Computed values

AlB3As4 (R3m), (11-20) surface, 5.2 Å film | SG4 | vacuum work function: 5.20 eV
CaPtZnAl$_{2}$ (I4mm), (100) surface, 10.3 Å thick film | r2SCAN | vacuum work function: 4.02 eV
RuIr$_{3}$Co (C2/m), (001) surface, 10.1 Å thick film | PBEsol | vacuum work function: 5.29 eV
Ru2NiCu (P4/mmm), (110) surface, 7.2 Å film | vdW-DF3-opt2 | vacuum work function: 5.21 eV
Ti$_{8}$ZnSb$_{2}$ (C2/m), (001) surface, 19.1 Å thick film | r2SCAN+D3(BJ) | vacuum work function: 3.73 eV
YHf$_{2}$Zr$_{3}$N$_{6}$ (C2/m), (100) surface, 6.9 Å thick film | PBEsol | vacuum work function: 2.49 eV
V$_{5}$RhPt$_{4}$ (P4/mmm), (110) surface, 7.6 Å thick film | r2SCAN | vacuum work function: 4.82 eV
Ti$_{3}$In (I4/mmm), (100) surface, 4.0 Å thick film | LDA | vacuum work function: 3.97 eV
FePd6Au5 (Cmmm), (010) surface, 6.0 Å film | PBEsol | vacuum work function: 5.29 eV
Ta6WMo (I4/mmm), (100) surface, 9.1 Å film | r2SCAN | vacuum work function: 4.78 eV
NiAl2, (100) film, about 13 Å thick ({111} on the underlying cubic axes), with In for the outermost Al | PBEsol (remark: doubtful: the cells may differ in a second way, such as a distortion that only some of them made, so their differences needn't come from the stated change) | vacuum work function: 4.09 eV
MgRh$_{3}$In$_{2}$ (P$\bar{3}$m1), (10$\bar{1}$0) surface, 7.7 Å thick film | PBEsol | vacuum work function: 4.44 eV
CaLaSi2, (001) film, about 13 Å thick (on the ordered crystal's own axes), with Ge for the outermost Si | OFR2 | vacuum work function: 3.71 eV
CaCu$_{2}$Al$_{2}$ (P4/nmm), (100) surface, 4.1 Å thick film | PBEsol | vacuum work function: 3.59 eV
CaZn3Al (I4mm), (100) surface, 10.4 Å film | PBEsol | vacuum work function: 3.83 eV
MgPt$_{3}$O$_{8}$ (R$\bar{3}$m), sheet, 2 layers thick | LDA | vacuum work function: 7.48 eV
Sc$_{3}$CuO (Cmcm), (110) surface, 9.4 Å thick film | HISS | vacuum work function: 3.24 eV
Hf$_{3}$O (P6$_{3}$22), (11$\bar{2}$0) surface, 8.3 Å thick film | HISS | vacuum work function: 3.47 eV
Ag$_{8}$Ge (I4/mmm), (100) surface, 17.2 Å thick film | PBEsol | vacuum work function: 4.23 eV
HfTaCN (P3m1), (11$\bar{2}$0) surface, 9.3 Å thick film | r2SCAN+D3(BJ) | vacuum work function: 3.92 eV
TiTaMo$_{2}$ (Cmcm), (001) surface, 4.5 Å thick film | r2SCAN+SOC | vacuum work function: 4.61 eV
ThCrS$_{3}$ (Pnma), (001) surface, 5.8 Å thick film | rVV10+SOC (remark: not the ground state) | vacuum work function: 4.64 eV
TiIrGe (Pnma), (001) surface, 14.7 Å thick film | r2SCAN | vacuum work function: 4.25 eV
La$_{2}$Pd$_{2}$SiAs (P$\bar{6}$m2), (11$\bar{2}$0) surface, 4.3 Å thick film | HSE06 | vacuum work function: 3.65 eV
ZrAg$_{4}$ (Immm), (001) surface, 14.5 Å thick film | r2SCAN+SOC | vacuum work function: 3.43 eV
IrPt (R$\bar{3}$m), (10$\bar{1}$1) surface, 4.7 Å thick film | MGGAC | vacuum work function: 5.50 eV
SrMnSi (P4/nmm), (100) surface, 3.9 Å film | PBEsol+SOC | vacuum work function: 3.50 eV
V5Si (Cmmm), (010) surface, 6.1 Å film | MGGAC | vacuum work function: 5.28 eV
Sc$_{2}$FePt, (110) film, ~11 Å thick, outermost Fe replaced by Co | HSE06 | vacuum work function: 3.85 eV
CaY$_{2}$Cu$_{6}$ (P6/mmm), (10$\bar{1}$0) surface, 12.5 Å thick film | PBEsol | vacuum work function: 3.81 eV
Au$_{2}$Cu$_{3}$InSn$_{6}$ (R$\bar{3}$), (11$\bar{2}$0) surface, 11.2 Å thick film | r2SCAN+SOC | vacuum work function: 4.33 eV
Sc$_{6}$Au$_{5}$Ag (Cmmm), (010) surface, 14.3 Å thick film | r2SCAN+SOC | vacuum work function: 3.69 eV